Computed values

reaction HfCp(NH)Cl3* + H* → HfCp(NH)Cl2* + HCl* on Hf/N-terminated HfN(100)
functional: harmonic transition-state theory on r2SCAN+rVV10//rev-vdW-DF2
remark: the same calculation in rev-vdW-DF2 missed its lab check on barriers; only an estimate, as no saddle converged; a reactant or product has no intact minimum
log10 of the site-normalized forward rate constant in s⁻¹ at unit coverages, 200 °C: -27.1
log10 of the site-normalized forward rate constant in s⁻¹ at unit coverages, 300 °C: -20.0
log10 of the site-normalized forward rate constant in s⁻¹ at unit coverages, 400 °C: -15.0

formation of C₂H₅* and I* from CH₃CH₂I* on the Rh(111) slab with Cp preadsorbed at a surface density of 1.9 nm⁻², slab cell with a surface area of 1.57 nm²
functional: harmonic transition-state theory on rev-vdW-DF2
remark: this method missed its lab check on clean surfaces' barriers
log10 of the forward rate coefficient in s⁻¹ at 200 °C: 9.7
log10 of the forward rate coefficient in s⁻¹ at 300 °C: 10.3
log10 of the forward rate coefficient in s⁻¹ at 400 °C: 10.7
log10 of the reverse reaction rate per site in s⁻¹ at unit coverages and 300 °C: -1.6

surface step Al(C₂H₅)₂Br* → Al(C₂H₅)Br* + C₂H₅* on Al-terminated ZrAl₃(110) with the D0₂₃ structure
functional: harmonic transition-state theory on optB88-vdW//rev-vdW-DF2
remark: the same calculation in rev-vdW-DF2 missed its lab check on barriers; no saddle, as the path falls straight to the products
log10 of the forward rate coefficient in s⁻¹ at 200 °C: 11.9
log10 of the forward rate coefficient in s⁻¹ at 300 °C: 11.9
log10 of the forward rate coefficient in s⁻¹ at 400 °C: 12.0
log10 of the reverse reaction rate per site in s⁻¹ at unit coverages and 300 °C: 10.3
log10 γ at 300 °C, γ = reaction probability per gas-surface collision: 0.0

dissociation step O₂(a) → 2 O(a) over Ir(211) with a Cp ligand density of 1.6 nm⁻², slab cell with a surface area of 1.82 nm²
functional: harmonic transition-state theory on RPBE//rev-vdW-DF2
log10 of the forward rate coefficient in s⁻¹ at 200 °C: 12.9
log10 of the forward rate coefficient in s⁻¹ at 300 °C: 12.9
log10 of the forward rate coefficient in s⁻¹ at 400 °C: 12.9
log10 of the reverse reaction rate per site in s⁻¹ at unit coverages and 300 °C: -8.8